La3Cu2In9 (Immm) | DFT (r2SCAN) | states at the Fermi level: 0.42 per eV per atom
Ti2CuGa2 (P4/mbm) | DFT (r2SCAN) (remark: metallic, and in good metals electrons carry most of the heat) | bulk over shear modulus: 1.53 | longitudinal sound speed: 6.14 km/s | transverse sound speed: 3.62 km/s | mean sound speed: 4.02 km/s | Debye temperature: 482 K | minimum lattice thermal conductivity: 1.2 W/(m K)
Hf6Zr3N (#36) | DFT (r2SCAN) | bulk modulus: 117 GPa
Y2IrSn2 (#12) | DFT (r2SCAN) | colour CIELAB (L*): 73 | colour CIELAB (a*): 0.00 | colour CIELAB (b*): 1 | colour CIELAB (C*): 1